{"compound": "As vacancy near the As-terminated In0.5Ga0.5As(001)/Al2O3 interface", "system": "interface 1 (Al2O3 on the upper As-terminated (001) face of In0.5Ga0.5As), 3.8 Å into In0.5Ga0.5As, bonded to 2 Ga + 2 In", "method": "HISS", "remark": "one site in one model; the defect moves or rebonds away from this site; includes a wider rearrangement of the stack; not converged with the cell's size; the same calculation in HSE06 missed its lab check", "Et − Ev (-1/-3), In0.5Ga0.5As [eV]": 0.62}